Calculated properties

When orthorhombic ordered Sc0.625Ga0.375N in Cmmm is calculated with r²SCAN, the directional harmonic mean hole mass ⟨1/m_h*⟩⁻¹ is 0.347 mₑ and the energy difference ΔE with respect to the P2/m ordered configuration is 13.89 meV/atom.
When In4GaScAs6 in Pmm2 is calculated with GGA-PBEsol (remark: doubtful: the gap is so narrow that the bands may be inverted), the directional harmonic mean hole mass ⟨1/m_h*⟩⁻¹ is 0.234 mₑ.
When SnSi3Sb4S4 in P1 is calculated with PBEsol+D3 (remark: doubtful: the gap is so narrow that the bands may be inverted), the directional harmonic mean hole mass ⟨1/m_h*⟩⁻¹ is 0.638 mₑ.
When C16H10HgN4O2 in P-1 is calculated with rVV10, the directional harmonic mean hole mass ⟨1/m_h*⟩⁻¹ is 1.653 mₑ.
When orthorhombic La4NiO8 in Cmmm is calculated with GGA-PBEsol (remark: doubtful), the directional harmonic mean hole mass ⟨1/m_h*⟩⁻¹ is 2.714 mₑ.
We ran r²SCAN on tetragonal Sr2TeSe2 in I4/mmm and found that its directional harmonic mean hole mass ⟨1/m_h*⟩⁻¹ is 0.593 mₑ and its 50th-percentile optical transition energy is 4.328 eV.
We ran SCAN on tetragonal YbFCl in P4/nmm (at 6 GPa) (remark: 4f levels left out) and found that its directional harmonic mean hole mass ⟨1/m_h*⟩⁻¹ is 1.050 mₑ and its 50th-percentile optical transition energy is 11.51 eV.
We ran optB88-vdW on hexagonal SnC in P63mc (+1.6% uniaxial strain along [11-20], other dimensions held) and found that its directional harmonic mean hole mass ⟨1/m_h*⟩⁻¹ is 0.236 mₑ, its strain energy is 3.097 meV/atom and its uniaxial stress (tension positive) is 3.656 GPa.